PBEsol run on FeMo2Mn (space group F-43m) finished: DOS near E_F (about ±0.2 eV) = 0.983 states/eV per atom, ⟨v_F⟩ = 2.612 10⁵ m/s, spin polarization near E_F = 46.15 %, G_VRH = 104.3 GPa, isotropic Young's modulus in the Voigt–Reuss–Hill (VRH) scheme = 273.9 GPa, C11 = 359.9 GPa
r2SCAN run on PdAuSn2 (space group P-3m1) finished: DOS near E_F (about ±0.2 eV) = 0.325 states/eV per atom, direction-averaged Drude plasma frequency = 7.026 eV, unscreened plasma energy in the basal plane = 7.339 eV, c-axis unscreened plasma energy = 6.353 eV, direction-averaged ρλ = 11.47 10⁻¹⁶ Ω m², bulk resistivity × MFP, basal plane = 10.88 10⁻¹⁶ Ω m²
LDA run on ordered Cs0.5Rb0.5VAs2 (space group F-43m, No. 216) finished: DOS near E_F (about ±0.2 eV) = 0.596 states/eV per atom
r2SCAN+SOC run on Cu2PdZn4 (space group I4/mmm, No. 139) finished: DOS near E_F (about ±0.2 eV) = 0.241 states/eV per atom
HSE06 run on CoHgMg2Zn2 (space group C2/m, No. 12), fixed Mg2CoZn2Cu cell finished: DOS near E_F (about ±0.2 eV) = 0.354 states/eV per atom
BEEF-vdW run on MoNb2V (space group Fm-3m, No. 225) finished: DOS near E_F (about ±0.2 eV) = 1.323 states/eV per atom, ⟨v_F⟩ = 4.722 10⁵ m/s, G_VRH = 42.02 GPa, isotropic Young's modulus in the Voigt–Reuss–Hill (VRH) scheme = 117.5 GPa, C11 = 287.8 GPa, C12 = 144.0 GPa
r2SCAN run on LaTiAlGe2 (space group I-4m2) (remark: doubtful: the average over energy may be far from the value at the Fermi level itself, and can even change the other way) finished: DOS near E_F (about ±0.2 eV) = 0.654 states/eV per atom
SCAN run on AsBi2GaIn2 (space group Cm, No. 8) finished: DOS near E_F (about ±0.2 eV) = 0.383 states/eV per atom
PBEsol run on ordered LaAgSb0.5P0.5 (space group P-6m2, No. 187) finished: DOS near E_F (about ±0.2 eV) = 0.880 states/eV per atom, G_VRH = 37.89 GPa, isotropic Young's modulus in the Voigt–Reuss–Hill (VRH) scheme = 98.24 GPa, direction-averaged Drude plasma frequency = 3.113 eV, unscreened plasma energy in the basal plane = 3.270 eV, c-axis unscreened plasma energy = 2.773 eV
SOGGA run on MoNb3Ru2 (space group Cmmm, No. 65), (001) plane strained biaxially by +1.5%, remaining dimensions unchanged finished: DOS near E_F (about ±0.2 eV) = 0.766 states/eV per atom, E_strained − E_unstrained = 11.22 meV per atom, mean in-plane stress (negative in compression) = 8.153 GPa
r2SCAN run on SrCdIn2Ge (space group I4mm) finished: DOS near E_F (about ±0.2 eV) = 0.295 states/eV per atom, direction-averaged Drude plasma frequency = 3.729 eV, unscreened plasma energy in the basal plane = 4.109 eV, c-axis unscreened plasma energy = 2.819 eV, direction-averaged ρλ = 27.70 10⁻¹⁶ Ω m², bulk resistivity × MFP, basal plane = 23.50 10⁻¹⁶ Ω m²
r2SCAN run on Mg3Y3PdSi2 (space group P-62m) finished: DOS near E_F (about ±0.2 eV) = 0.332 states/eV per atom
PBEsol run on Cu2PS4 (space group I-42m, No. 121), +2.4% (001) biaxial strain finished: DOS near E_F (about ±0.2 eV) = 0.899 states/eV per atom, E_strained − E_unstrained = 1.480 meV per atom, mean in-plane stress (negative in compression) = 0.460 GPa
HSE06 run on Cd2Si2Sr (space group I4/mmm, No. 139) finished: DOS near E_F (about ±0.2 eV) = 0.126 states/eV per atom
HSE06 run on CaMg2Pt3 (space group P4/mmm, No. 123), fixed CaMg2Au3 cell finished: DOS near E_F (about ±0.2 eV) = 0.303 states/eV per atom
MGGAC run on stannous telluride (space group Pnma, No. 62), (100) plane strained biaxially by -3%, remaining dimensions unchanged finished: DOS near E_F (about ±0.2 eV) = 0.038 states/eV per atom
N12 run on EuFeGe3 (space group I4mm, No. 107) finished: DOS near E_F (about ±0.2 eV) = 1.083 states/eV per atom, spin polarization near E_F = 47.58 %, largest local magnetic moment (spin contribution) = 6.489 μ_B
optB86b-vdW run on Ru3Ta4 (space group P6/mmm, No. 191) finished: DOS near E_F (about ±0.2 eV) = 1.502 states/eV per atom
v2-sregTM run on NiPd2Sn (space group Fm-3m, No. 225), fixed Pd2AgSn cell finished: DOS near E_F (about ±0.2 eV) = 0.692 states/eV per atom, ⟨v_F⟩ = 5.151 10⁵ m/s, largest local magnetic moment (spin contribution) = 0.010 μ_B
r2SCAN+SOC run on AuGa6La (space group P4/mmm, No. 123), under 10 GPa finished: DOS near E_F (about ±0.2 eV) = 0.236 states/eV per atom
PBEsol+SOC run on AgCu (space group P-3m1, No. 164) finished: DOS near E_F (about ±0.2 eV) = 0.301 states/eV per atom
HSE06 run on GaTi (space group Amm2, No. 38) finished: DOS near E_F (about ±0.2 eV) = 0.528 states/eV per atom, total-energy difference E − E_P4/mmm = 89.34 meV per atom
r2SCAN run on AlLaSn (space group I4/mmm) (remark: doubtful: the average over energy may be far from the value at the Fermi level itself, and can even change the other way) finished: DOS near E_F (about ±0.2 eV) = 0.566 states/eV per atom
LDA run on Y2CuGa3 (space group Cm) finished: DOS near E_F (about ±0.2 eV) = 0.637 states/eV per atom
vdW-DF3-opt2 run on SnV (space group P6/mmm, No. 191) finished: DOS near E_F (about ±0.2 eV) = 0.866 states/eV per atom
PBEsol run on SrCu2Ga (space group C2/m) finished: DOS near E_F (about ±0.2 eV) = 0.477 states/eV per atom, ⟨v_F⟩ = 6.248 10⁵ m/s
rev-vdW-DF2 run on Hf2S2Se4Ti (space group P3m1, No. 156), -4.5% (0001) biaxial strain finished: DOS near E_F (about ±0.2 eV) = 0.195 states/eV per atom
BLYP run on FeInRh2 (space group Fm-3m, No. 225) finished: DOS near E_F (about ±0.2 eV) = 1.036 states/eV per atom, ⟨v_F⟩ = 1.827 10⁵ m/s, spin polarization near E_F = -82.16 %, largest local magnetic moment (spin contribution) = 3.155 μ_B
TM run on CoPt8 (space group I4/mmm, No. 139), (001) plane strained biaxially by +1.5%, remaining dimensions unchanged finished: DOS near E_F (about ±0.2 eV) = 1.168 states/eV per atom, spin polarization near E_F = -14.98 %, largest local magnetic moment (spin contribution) = 2.206 μ_B
r2SCAN run on AsCa2Rh3 (space group R-3m, No. 166), (0001) plane strained biaxially by +1%, remaining dimensions unchanged finished: DOS near E_F (about ±0.2 eV) = 0.495 states/eV per atom, E_strained − E_unstrained = 3.062 meV per atom, mean in-plane stress (negative in compression) = 2.689 GPa
WC+SOC run on Ag3In2Zn (space group P4/mmm, No. 123) finished: DOS near E_F (about ±0.2 eV) = 0.285 states/eV per atom
r2SCAN+SOC run on inverse perovskite InLa3O, under 1 GPa finished: DOS near E_F (about ±0.2 eV) = 0.579 states/eV per atom